First-principles data

Compound, Symmetry, Case, Theory, Remark, Result, measured
orthorhombic Co2 Fe3 Pt1, "Cmmm, no. 65", -, GGA-PBE, -, electronic density of states near the Fermi level (within about 0.2 eV) 0.952 states/eV per atom; near-EF spin polarization -71.92 %; maximum spin magnetic moment on a single atom 2.894 μ_B, -
monoclinic ordered Ge₀.₁₂₅Si₀.₈₇₅, "C2/m, no. 12", "(010)-plane biaxial strain: +1.5%, cell clamped out of plane", GGA-PBEsol, -, theoretical band-gap energy 0.40 eV, -
monoclinic Ag1 Fe1 Li1 Te2, "C2/m, no. 12", -, PET-OMat-S (machine-learned potential), not the ground state, incompressibility 36 GPa, -
tetragonal Ge2 Hf1 O8 Zr1, "I4̄m2, no. 119", -1.5% (001) biaxial strain, GGA-PBEsol, -, unit-cell edge length a 6.577 Å; c lattice constant 6.317 Å; theoretical density 6.599 g/cc; average nearest-neighbour interatomic distance 1.801 Å; minimum first-shell distance around Ge 1.744 Å; maximum first-shell Ge–neighbour separation r_max 1.745 Å, -
tetragonal Nb2 O6 Pb1 Sr1, "P4/mmm, no. 123", +2% (001) biaxial strain, optB88-vdW, -, V/N 13.9 Å³/atom, -
monoclinic Cd3 Se2 Sn1 Te2, "C2/m, no. 12", using the SnGe₃Se₂Te₂ cell parameters, r²SCAN, -, electronic density of states near the Fermi level (within about 0.2 eV) 0.104 states/eV per atom, -
trigonal Al1 As3 B2, "P3m1, no. 156", -, MACE-MPA-0 (machine-learned potential), -, V/N 16.7 Å³/atom, -
A15 Ti₃Pt, -, +3% strain applied along the [111] axis, DFT-LDA, -, electronic density of states near the Fermi level (within about 0.2 eV) 1.254 states/eV per atom, -
baddeleyite-type HfO₂, -, -, HSE06+D3(BJ), -, theoretical band-gap energy 5.65 eV, band gap 5.8 eV (monoclinic)
tetragonal In1 N6 Sc5, "P4/mmm, no. 123", -, GGA-PBEsol, -, min. optical phonon freq. at Γ (imag. as negative) 104.7 cm^-1, -
MgPdTe4, P21/c, -, GGA-PBEsol, -, formation enthalpy -0.39 eV atom⁻¹, -
tetragonal O5 Ta1 V1, "I4mm, no. 107", using the TaNbO₅ cell parameters, HSE, -, theoretical band-gap energy 1.15 eV, -